When a surface O atom (bonded to 2 H and Ge; donating an H bond to Cl, donating an H bond to O; 0.1 Å below the adsorbate-free surface's top heavy atom) beside reacted Cl2 (split into Cl (on Ge) and Cl (with no bond to the surface)) on Ge(100)-(2×1), with one OH and one H on each dimer, and every OH on the same side of the row (coverage 0.78 per nm²) is calculated with r²SCAN+rVV10 (remark: other products may be lower), the shortest O-H bond distance is 0.98 angstrom, the d_max(O–H) is 1.05 angstrom, the internuclear distance of the oxygen-germanium bond is 2.01 angstrom, the hydrogen-bond distance from the donated H to the Cl acceptor is 2.58 angstrom and the hydrogen-bond distance from the donated H to the O acceptor is 1.49 angstrom.